In experiments on La3AgGeS7 (P63), the band gap is 2.5 eV (hexagonal). At the hybrid DFT (HSE06) level, La₃AgGeS₇ (P6₃) shows a computed band gap of 2.81 eV.